First-principles data

## low-density non-crystalline InGaZnO4 (mass density 5.53 g/cm³), O atom (bonded to 2 In and 1 Zn at 1.96 to 2.07 Å), sample 8, generated by quenching, no defect introduced
HSE06 on r2SCAN geometries results
remark: such values missed their lab check; a learned potential made the glass
¹⁷O NMR quadrupolar coupling parameter C_Q: 5.36 MHz